Calculated properties

Compound & System & Functional & Result \\
\hline
CH$_{3}$ on diazabutadiene-precovered (0.7 iPr-dad nm⁻²) Si-terminated CoSi$_{2}$(111) & 1.49 nm² cell, iPr-dad: 1,4-diisopropyl-1,4-diazabutadiene & rev-vdW-DF2 & sum of net atomic Bader charges over the adsorbate -0.62 e; change in work function due to adsorption -0.08 eV; wavenumber of the stiffest harmonic adsorbate mode 3013 cm⁻¹ \\
Sn(NMe2)4 adsorbed on bare GaN(10-10) & coverage 1.01 per nm², intact & r2SCAN+rVV10 & adsorbate charge state from Bader charge analysis (net charge, electron gain negative) -0.02 e; VL shift upon adsorption -0.96 eV \\
H$_{2}$O adsorbate on Ru(0001) with a preadsorbed chd density of 1.9 nm⁻² & 1.59 nm² cell, chd: 1,3-cyclohexadiene & rev-vdW-DF2 & sum of net atomic Bader charges over the adsorbate -0.03 e; change in work function due to adsorption -0.05 eV; wavenumber of the stiffest harmonic adsorbate mode 3459 cm⁻¹ \\
CH$_{2}$CHCH$_{2}$-precovered Ir(211) (1.8 CH$_{2}$CHCH$_{2}$ per nm²) with adsorbed CH$_{3}$ & 1.09 nm² cell & rev-vdW-DF2 & sum of net atomic Bader charges over the adsorbate -0.19 e; change in work function due to adsorption -0.07 eV; wavenumber of the stiffest harmonic adsorbate mode 3017 cm⁻¹ \\